Computed values

DFT (r2SCAN) run on amorphous form of InGaZnO4, O atom (bonded to 2 Ga and 1 Zn; 2.80 Å from the defect) at an O vacancy holding one H (charge -1; as H on metal; the missing O was bonded to 1 Ga and 2 Zn; nearest metals Ga at 1.8 Å, Zn at 2.1 Å, In at 2.5 Å, Zn at 3.0 Å and Zn at 3.4 Å) (remark: not checked against measurements; a learned potential made the glass; metals trap two of the electrons, and in HSE06 such forms are almost never as stable as charge +1; includes a lasting rearrangement of the glass; without the cell's charged background, about 0.2 eV higher per unit of positive charge; with the core hole its sign may differ) finished: initial-state O 1s core-level binding energy shift relative to the O average in the defect-free film = -0.13 eV, O 1s binding energy shift without final-state effects, relative to the same atom in the absence of the defect = -0.50 eV